| Compound | Space group | Case | Theory | Remark | Result |
|---|---|---|---|---|---|
| orthorhombic PbGe3O8 | #71 | - | PBE | doubtful: it includes the strain energy of another functional's geometry | heat of formation -1.25 eV per atom |
| orthorhombic ZrTi2VSi4 | #25 | at 16 GPa | PBEsol | - | volume 13.3 Å³ per atom |
| TaMoN2Cl2 | P-6m2 | - | PBE+D3(BJ) | - | volume 14.1 Å³ per atom |
| monoclinic ReMn2Cu3Al6 | #12 | - | PET-OMat-S (machine-learned potential) | without LO-TO splitting | highest phonon wavenumber at q = 0 (without LO–TO splitting) 336 cm-1 |
| monoclinic YSc3AlN5 | #8 | (010) biaxial strain, ε = +1% | PBEsol | - | E_strain 2.331 meV/atom; ⟨σ∥⟩ (tension positive) 3.571 GPa |
| orthorhombic MgZnSeTe | #25 | (001) biaxial strain, ε = +0.5% | PBEsol | without LO-TO splitting | highest phonon wavenumber at q = 0 (without LO–TO splitting) 282 cm-1 |
| MgCd2ZnS4 | P3m1 | +2% uniaxial strain along [1-100], other dimensions held | r²SCAN | - | mean nearest-neighbor separation 2.453 Å; shortest bond length from Zn to its first coordination sphere 2.341 Å; distance from zinc to the furthest atom in its first coordination sphere 2.462 Å |
| orthorhombic NaMgHBr2 | #47 | at 2 GPa | CHGNet 0.3.0 (machine-learned potential) | - | volume 21.0 Å³ per atom |